DFT results

1. one adsorbed Al atom on a (110)-oriented Cu substrate compressed by 3% along both in-plane directions: r2SCAN+rVV10 (remark: the adatom is metastable, as it's lower once it enters or rearranges the surface) energy change on exchange with a surface atom -0.004 eV